First-principles data

## Rb2SiGeH6 (Pm)
HSE06 results
remark: doubtful: two programs disagree under PBEsol
lattice constant b: 5.620 Å
mean distance from Ge to its 3 nearest neighbours: 1.607 Å

## A15 V3Pd (Pm-3n)
LDA results
density of states within about 0.2 eV of the Fermi level: 1.598 states/eV per atom

## VWMoSi6 (Fmm2, No. 42)
r2SCAN+SOC results
density of states within about 0.2 eV of the Fermi level: 0.312 states/eV per atom

## SbAsBi6 (R3m)
PET-OMAD-S (machine-learned potential) results
bulk modulus: 35 GPa

## Y2AlInI8 (P-1, No. 2)
r2SCAN+rVV10 results
volume: 41.4 Å³ per atom

## CaF2-type CoSi2, (110)-plane biaxial strain: +2%
CHGNet 0.3.0 (machine-learned potential) results
energy relative to the unstrained cell: 4.388 meV/atom
mean in-plane stress, positive in tension: 2.925 GPa

## AuAg2Zn (I-4m2, No. 119)
PBEsol results
lowest optical phonon at the zone centre (negative if imaginary): 82.98 cm⁻¹
resistivity from phonons at 300 K (in the basal plane): 5.282 μΩ cm
resistivity from phonons at 300 K (along c): 4.846 μΩ cm
electron-phonon coupling constant λ: 0.319
electrons' mean free path at 300 K: 17.22 nm

## SrNiSi (P4/nmm, No. 129)
HSE06 results
bulk modulus: 26 GPa